Formula & Space group & Theory & Calculated E$_{gap}$ [eV] \\
\hline
γ0-lithium magnesium orthosilicate & - & hybrid DFT (HSE06) & 6.67 \\
triclinic C$_{18}$H$_{14}$MnN$_8$O$_4$ & P$\bar{1}$ & hybrid DFT (HSE06) & 3.64 \\
hexagonal Zr$_3$NiPdAuZn$_3$ & P$\bar{6}$ & DFT (r2SCAN) & 0.00 \\
Sr3CeFe2O9 & P-3m1 & hybrid DFT (HSE06) & 0.00 \\
Ru3Ir5 & Pmm2 & DFT (r2SCAN) & 0.00 \\
trigonal Ta$_3$SeCl$_7$ & P3m1 & hybrid DFT (HSE06) & 1.64 \\
tetragonal SrNi$_4$GeP$_2$ & P4/mmm & hybrid DFT (HSE06) & 0.00 \\
KEuPO4 & Pnma & hybrid DFT (HSE06) & 3.39 \\
CsCeI4 & C2/c & r2SCAN+U & 1.38 \\
rhombohedral Ba$_3$Y$_3$ScSe$_8$ (barium yttrium scandium selenide) & R$\bar{3}$m & hybrid DFT (HSE06) & 0.00 \\
C16H18N2Zn & P-1 & hybrid DFT (HSE06) & 2.59 \\
orthorhombic C$_6$H$_4$N$_4$S & Pbcn & r2SCAN+rVV10 & 2.33 \\
monoclinic ZrNbRu$_2$Si$_2$ (zirconium niobium ruthenium silicide) & Pm & DFT (r2SCAN) & 0.00 \\
trigonal SnGeTe$_3$ & P$\bar{3}$1m & r2SCAN+rVV10 & 0.00 \\
cubic LaCrF$_6$ (lanthanum chromium fluoride) & Fm$\bar{3}$m & hybrid DFT (HSE06) & 6.01 \\
tetragonal Ca$_2$Pd$_3$PtSb$_4$ (calcium palladium platinum antimonide) & P$\bar{4}$m2 & hybrid DFT (HSE06) & 0.00 \\
trigonal Rb$_3$Pa$_2$PuO$_9$ (rubidium protactinium plutonium oxide) & P$\bar{3}$m1 & hybrid DFT (HSE06) & 2.86 \\
monoclinic Ca$_2$CoO$_4$ (calcium cobalt oxide) & P2$_1$/c & hybrid DFT (HSE06) & 3.03 \\
BaZrTe3 & Pnma & hybrid DFT (HSE06) & 0.31 \\
triclinic Li$_2$SrHfCl$_8$ (lithium strontium hafnium chloride) & P$\bar{1}$ & hybrid DFT (HSE06) & 4.95 \\
monoclinic Pb$_5$SnBr$_{12}$ (lead tin bromide) & C2/m & r2SCAN+rVV10 & 2.38 \\
triclinic Cs$_3$NbF$_6$ (cesium niobium fluoride) & P$\bar{1}$ & hybrid DFT (HSE06) & 2.38 \\
tetragonal CaZnGe (calcium zinc germanide) & P4/nmm & hybrid DFT (HSE06) & 0.00 \\
monoclinic C$_{11}$H$_{11}$ClFeSi & Cc & hybrid DFT (HSE06) & 5.03 \\